DFT results

compound, space group, system, method, remark, work function [eV], lab value
CaCoNi2Ga4(11-20) surface, "R-3m, No. 166", film thickness 8.0 Å, GGA-PBEsol, -, 4.26, -
SrRhGa(1 0 0) surface, "P4/nmm, No. 129", film thickness 8.7 Å, r2SCAN+SOC, -, 3.03, -
hexagonal W2N3, -, "two-dimensional crystal, 3-layer-thick film", HSE12s, -, 7.60, -
ZrTi3Nb3(1 1 0) surface, "P21/m, No. 11", film thickness 7.7 Å, rMS-RPBEl, -, 3.41, -
Au2GeSb, Pmmn, "(001) surface, 14.8 Å film", rev-vdW-DF2, -, 4.67, -
Ru2PtAl3(1 0 1) surface, "P4/mmm, No. 123", film thickness 5.7 Å, r²SCAN, -, 3.97, -
Hf2RhZn(1 1 0) surface, "P4/mmm, No. 123", film thickness 4.6 Å, r²SCAN, -, 4.29, -
Ta4CN3(11-20) surface, "P-6m2, No. 187", film thickness 7.4 Å, r2SCAN+SOC, -, 4.56, -
Ba2Au5Ga, I4mm, "(100) surface, 9.8 Å film", GGA-PBEsol, -, 3.85, -
NiAu5(1 0 0) surface, "C2/m, No. 12", film thickness 8.7 Å, GGA-PBEsol, -, 5.10, -
Ni8Cu(1 1 0) surface, "I4/mmm, No. 139", film thickness 5.2 Å, r²SCAN, -, 4.91, -
orthorhombic PtSi(1 1 0) surface, -, film thickness 7.6 Å, GGA-PBEsol, -, 4.85, PtSi (Pnma): work function = 5.4 eV (300 K)
AuSn3Sb(0 1 0) surface, "P21/c, No. 14", film thickness 8.9 Å, rev-vdW-DF2, -, 4.24, -
Y3Pd2Ga3Ge, P-62m, "(10-10) surface, 19.1 Å film", SCAN+rVV10, -, 3.33, -
Co2ZnAl3(1 1 0) surface, "P4/mmm, No. 123", film thickness 8.1 Å, MVS, -, 4.53, -
MoRu6, -, "thin film exposing the (001) face, ~12 Å thick ({210} of the parent cubic lattice)", GGA-PBEsol, -, 4.39, -
Ti2PtAgAl2, P-6m2, "(11-20) surface, 4.4 Å film", r2SCAN+SOC, -, 4.60, -
Nb2V2CN3(11-20) surface, "P3m1, No. 156", film thickness 7.2 Å, GGA-PBEsol, -, 3.92, -
Mg2In7(0001) surface, "P-31m, No. 162", film thickness 14.6 Å, r²SCAN, "doubtful: the k-mesh, or the interpolation on it, may be too coarse", 4.16, -
MoAl4(1 1 0) surface, "I4/m, No. 87", film thickness 9.3 Å, TM, -, 4.10, -
BaCaZn(0 1 0) surface, "C2/m, No. 12", film thickness 8.8 Å, r²SCAN, -, 2.47, -
hexagonal close-packed Sn(11-20) surface, -, film thickness 11.8 Å, HSE, -, 4.13, "Sn (phase not stated): work function = 4.42 eV (relatively uncertain value, contact potential difference)"
Ru2CoAl3(11-20) surface, "P-3m1, No. 164", film thickness 10.4 Å, r²SCAN, doubtful, 4.79, -
Ti7Sn4, R-3m, "(10-11) surface, 14.3 Å film", HSE, -, 3.71, -